DFT results

With r2SCAN+rVV10, we obtain for the reaction Ru(tmm)(CO)3 → Ru(tmm)(CO)2* + CO (Ru(tmm)(CO)3 = tricarbonyl(trimethylenemethane)ruthenium) at a full inhibitor layer of CF3COOH (bound by CF3COOH + OH* → C2O2F3* + H2O; 3.4 per nm²) on amorphous SiO₂ with 4.1×10¹⁴ OH/cm² (1.45 nm² cell) (remark: not checked against measurements; an unconfirmed saddle; one patch of a glass that a learned potential made; the slab has a lower form) a transition-state level, with the zero of energy at the separated reactants of 1.64 eV, an Ea from the adsorbed state of 2.28 eV and a ΔETS, inhibited minus uninhibited surface, each at its best site of 0.61 eV.
With rev-vdW-DF2//r2SCAN+rVV10, we obtain for the reaction MoO2(acac)2 → C10H13MoO6* + H* (by C-H scission; MoO2(acac)2 = bis(acetylacetonato)dioxomolybdenum) at a full inhibitor layer of butanethiol (bound by BuSH → C4H9S* + ½ H2; 5.9 per nm²), less one molecule per cell, on bare Mo(110) (1.54 nm² cell) (remark: not checked against measurements; an unconfirmed saddle) a transition-state level, with the zero of energy at the separated reactants of 0.99 eV, an Ea from the adsorbed state of 1.66 eV and a ΔETS, inhibited minus uninhibited surface, each at its best site of 6.82 eV.
Calculations on the reaction [C4H11O3Si]* + Mo(CO)6 → [C4H11O3Si]Mo(CO)5* + CO at a full inhibitor layer of butyltrihydroxysilane (bound by Si(nBu)(OH)3 + NH2* → SiC4H11O3* + NH3; 3.4 per nm²) on amorphous Si₃N₄, surface groups: 4.3 NH₂/nm² + 4.3 NH/nm² (1.16 nm² cell) with rev-vdW-DF2//r2SCAN+rVV10 (remark: not checked against measurements; from a constrained structure, not a true saddle; its edge-sharing tetrahedra may be unusually reactive; one patch of a glass that a learned potential made; the slab has a lower form) yield a transition-state level, with the zero of energy at the separated reactants of 1.43 eV and an Ea from the adsorbed state of 1.86 eV.
Calculations on the reaction [C4H9S]* + Ru(PhEt)(Et-chd) → [C4H9S]Ru(PhEt)* + Et-chd (Ru(PhEt)(Et-chd) = (1-ethyl-1,4-cyclohexadiene)(ethylbenzene)ruthenium) at a full inhibitor layer of butanethiol (bound by BuSH → C4H9S* + ½ H2; 5.7 per nm²), less one molecule per cell, on bare Ru(0001) (1.57 nm² cell) with r2SCAN+rVV10 (remark: not checked against measurements; a structure isn't fully relaxed; from a constrained structure, not a true saddle; its electronic state is in doubt) yield a transition-state level, with the zero of energy at the separated reactants of 4.40 eV and an Ea from the adsorbed state of 5.20 eV.
Calculations on the reaction Mo(MeCp)(CO)2(NO) → Mo(MeCp)(CO)(NO)* + CO* (Mo(MeCp)(CO)2(NO) = dicarbonyl(methylcyclopentadienyl)(nitrosyl)molybdenum) at a full inhibitor layer of acetylacetone (enol) (bound by Hacac → C5H7O2* + ½ H2; 2.7 per nm²) on bare tungsten(110) (1.48 nm² cell) with r2SCAN+rVV10 (remark: not checked against measurements; the top may be a constrained point on the way into the layer) yield a transition-state level, with the zero of energy at the separated reactants of 1.81 eV and a ΔETS, inhibited minus uninhibited surface, each at its best site of 8.43 eV.
Calculations on the reaction C3H7Cl2Si* + H2O → C3H8Cl2Si + OH* at a full inhibitor layer of trichloro(propyl)silane (bound by Si(nPr)Cl3 → SiC3H7Cl2* + Cl*; 2.0 per nm²) on bare copper(111) (1.48 nm² cell) with optB88-vdW//r2SCAN+rVV10 (remark: r2SCAN+rVV10 missed its lab check on layers' densities and losses) yield a transition-state level, with the zero of energy at the separated reactants of 0.87 eV, a final-state energy with products adsorbed, relative to reactants at infinite separation of 0.00 eV, a reaction energy from the separated reactants to the separated products of 0.91 eV and an E_des of the gaseous product of 0.91 eV.
With rev-vdW-DF2//r2SCAN+rVV10, we obtain for the reaction O-H* + HfI4 → O-HfI3* + HI at a full inhibitor layer of trimethoxy(propyl)silane (bound by Si(nPr)(OMe)3 + H* → SiC5H13O2* + CH4O; 2.5 per nm²) on amorphous HfO₂ with 6.7×10¹⁴ OH/cm² (1.19 nm² cell) (remark: not checked against measurements; an unconfirmed saddle; one patch of a glass that a learned potential made) a transition-state level, with the zero of energy at the separated reactants of 0.73 eV, an Ea from the adsorbed state of 1.22 eV and a ΔETS, inhibited minus uninhibited surface, each at its best site of 2.46 eV.
Calculations on the reaction O-H* + Ru(tmm)(CO)3 → O-Ru(CO)3(tmm·H)* (Ru(tmm)(CO)3 = tricarbonyl(trimethylenemethane)ruthenium) at a full inhibitor layer of (dimethylamino)trimethylsilane (bound by SiMe3(NMe2) + H* → SiC3H9* + C2H7N; 3.4 per nm²) on amorphous InGaZnO₄ with 6.9×10¹⁴ OH/cm² (1.16 nm² cell) with HSE06-D3(BJ)//r2SCAN+rVV10 (remark: not checked against measurements; a surface atom is drawn up, over an unknown barrier; from a constrained structure, not a true saddle; one patch of a glass that a learned potential made; the slab has a lower form) yield a transition-state level, with the zero of energy at the separated reactants of 3.16 eV, an Ea from the adsorbed state of 3.62 eV and a ΔETS, inhibited minus uninhibited surface, each at its best site of 2.81 eV.
With r2SCAN+rVV10, we obtain for the reaction Ru(EtCp)2 → C14H17Ru* + H* (by C-H scission, on the surface's metal atoms; Ru(EtCp)2 = bis(ethylcyclopentadienyl)ruthenium) at a full inhibitor layer of butanal (bound by butanal → C4H7O* + ½ H2; 5.6 per nm²) on clean TiN(100) (1.78 nm² cell) (remark: not checked against measurements; a higher saddle may lie on the way; an unconfirmed saddle) a transition-state level, with the zero of energy at the separated reactants of 2.42 eV, an Ea from the adsorbed state of 3.25 eV and a ΔETS, inhibited minus uninhibited surface, each at its best site of 2.09 eV.
With rev-vdW-DF2//r2SCAN+rVV10, we obtain for the reaction [C6H5N]H* + MoO2Cl2 → [C6H5N]MoO2Cl* + HCl at a full inhibitor layer of aniline (bound by aniline + OH* → C6H6N* + H2O; 4.5 per nm²), less one molecule per cell, on amorphous Al2O3 with 7.2 OH per nm² (1.11 nm² cell) (remark: not checked against measurements; one patch of a glass that a learned potential made; the slab has a lower form) a transition-state level, with the zero of energy at the separated reactants of 0.28 eV, an Ea from the adsorbed state of 0.68 eV, a final-state energy with products adsorbed, relative to reactants at infinite separation of -0.09 eV and a reaction energy from the separated reactants to the separated products of 0.03 eV.
With HSE06-D3(BJ)//r2SCAN+rVV10, we obtain for the etch step (*Si)3SiH + I(g) → (*Si)3Si• + HI(g) (I• taking H) on (111) surface of silicon with every outermost atom terminated by a single hydrogen atom (1.15 nm² cell) (remark: this method missed its lab check on barriers; semilocal DFT tends to lower or remove radicals' barriers; the saddle may be that of another motion; without the halogen atom's spin-orbit coupling) a transition-state energy minus the sum of the isolated reactant energies of -0.23 eV.
Calculations on the reaction O-H* + MoCl5 → O-MoCl4* + HCl on amorphous TiO2 with 4.1 OH per nm² (1.46 nm² cell) with HSE06-D3(BJ)//r2SCAN+rVV10 (remark: r2SCAN+rVV10 missed its lab check on barriers; one patch of a glass that a learned potential made) yield a transition-state level, with the zero of energy at the separated reactants of -1.12 eV.